Calculated properties

Calculations on MgSb₂ (Pna2₁) with r2SCAN yield a heat of formation of -0.2 eV/atom.
Calculations on VFe₄AlSi₂ (R3̄m) with HSE06 yield a heat of formation of -0.1 eV/atom.
Calculations on Ti₄HfRu (P4/mmm) with r2SCAN yield a mean density of states in a window of roughly ±0.2 eV centred on E_F of 1.116 states/eV per atom, a direction-averaged Drude plasma frequency of 4.242 eV, an in-plane Drude plasma frequency of 4.726 eV, a Drude plasma energy ħω_p along the c axis of 3.049 eV, a bulk resistivity × MFP, directional mean of 9.711 10⁻¹⁶ Ω m² and a basal-plane ρλ of 7.818 10⁻¹⁶ Ω m².
With r²SCAN+SOC, we obtain for BaPdInAl₂ (I4mm) a heat of formation of -0.5 eV/atom.
Calculations on NiBi₂ (C2/m) (at a pressure of 1.5 GPa) with HSEsol yield a mean density of states in a window of roughly ±0.2 eV centred on E_F of 0.352 states/eV per atom.
Calculations on CoNiGe₄ (R3̄m) (at a pressure of 2.5 GPa) with HSE06 yield a mean atomic volume of 14 Å³ per atom.
With HSE06, we obtain for Ga₅As₄Sb (Imm2) a computed bandgap energy of 0.9 eV.
With PET-OMAD-S (machine-learned potential), we obtain for TaNb2Os3Rh6 (C2/m) a modulus of rigidity (Hill average) of 159.1 GPa, a VRH-averaged elastic modulus E of 400.3 GPa, a maximum phonon frequency at Γ (simulation cell) of 224.6 1/cm, a mixing energy relative to TaOsRh₂ and NbOsRh₂ in the P4/mmm structure of 0.215 meV/atom, a Poisson's ratio ν_H in the Hill approximation of 0.258 and a longitudinal sound velocity v_l (polycrystalline) of 5.701 km/s.